r2SCAN+rVV10 run on non-crystalline Zr2Al2O7, one Ar atom, at one cell's lowest site, centred 2.15 Å from the nearest atom of the undisturbed glass, closest contact Ar to O 2.60 Å, at rest (remark: a learned potential made the glass) finished: Bader charge of Ar = -0.04 e, largest displacement of an atom of the glass = 0.51 Å, strain energy of the glass = 0.44 eV
r2SCAN run on amorphous In-Ga-Zn oxide (In:Ga:Zn = 1:3:6), O atom (bonded to 1 Ga and 2 Zn; 2.40 Å from the defect) at an O vacancy holding two H (charge 0; as two H on metals; the missing O was bonded to 1 Ga and 3 Zn; nearest metals Ga at 1.6 Å, Zn at 2.1 Å, Zn at 2.2 Å, Zn at 2.7 Å and Zn at 3.4 Å) (remark: such values missed their lab check; a learned potential made the glass) finished: quadrupole coupling C_Q of ¹⁷O = 6.08 MHz, field-gradient asymmetry η = 0.75
r2SCAN+rVV10 run on surface-fluorinated β-Ga2O3(010), 11.6 F nm⁻², reaction Ga(CF3COO)2* + F* → Ga vacancy + GaF(CF3COO)2(g) at a top Ga atom (originally bonded to 3 F and 2 O), 1.37 nm² cell (remark: not checked against measurements; the surface is metastable, as it has a lower form) finished: desorption energy of the etch product = 5.99 eV
r2SCAN+rVV10 run on trisilylamine adsorbed on GaN(0001), with NH2 on three in four of the top Ga atoms and NH3 on the rest, coverage 0.95 per nm², intact (remark: the slab has an unscreened polarization field) finished: net Bader charge on the adsorbate = 0.00 e, vacuum level shift on adsorption = 0.06 eV